DFT results

- Ga3PAs2 [Pm], neutral As vacancy (site 4 of 4), 24-site supercell, all Δμ = 0 relative to the elemental phases: PET-OMat-S+D3(BJ) (machine-learned potential) formation energy 2.95 eV
- ZnCd2BeS4 [R3m], (11-20) facet, 5.8 Å thin film: PET-OMat-S (machine-learned potential) specific surface energy 0.28 J/m^2
- Zr4As3 [I-43d], neutral Zr interstitial, 28-atom cell: LAK electronic density of states near the Fermi level (within about 0.4 eV) 0.530 states/eV per atom
- Sr3AgIn [Cmcm], (001) surface, 5.6 Å film: r2SCAN meta-GGA specific surface energy 0.50 J/m^2
- Sn2ZnGd [P4/nmm], (101) facet, 11.9 Å thin film: DFT (PBEsol) electronic density of states near the Fermi level (within about 0.2 eV) 0.640 states/eV per atom, DOS spin polarization near EF -15.24 %, largest atomic spin magnetic moment 7.012 μ_B
- InLaOSe2 [Aem2], neutral La vacancy, 30-site supercell: r2SCAN meta-GGA net spin magnetisation per cell 0.931 μ_B, largest atomic spin magnetic moment 0.122 μ_B
- Zn3Mo2O9 [P21/m], Te substituting for Zn (site 2 of 3), 1 in 6: HSE06 hybrid DFT calculated widest band gap in the vicinity of the Fermi level 2.194 eV, calculated electronic gap between occupied and empty levels 2.194 eV
- LiNbO3-type TiMgO3, (11-20) facet, 5.1 Å thin film: rigid-ion Morse (force field) specific surface energy 1.69 J/m^2
- TlHg2WF6 [Immm], (001) facet, 9.7 Å thin film: r2SCAN meta-GGA electronic density of states near the Fermi level (within about 0.2 eV) 1.547 states/eV per atom
- ZnInSn [F-43m], Ga substituting for Zn, 1 in 8: DFT (PBEsol) ΔE_sub 0.06 eV
- SnMgSr2 [Fm-3m], (110) facet, 8.5 Å thin film: HSE06 hybrid DFT work function φ 3.10 eV
- FeB-type TiSi [Pnma], Ag substituting for Ti, 1 in 16: r2SCAN meta-GGA cell parameter a 6.552 Å, unit cell dimension b 3.639 Å, c lattice constant 4.998 Å, avg. dopant–NN distance (7 neighbors) 2.687 Å, atomic volume change ΔΩ/Ω0 1.036 %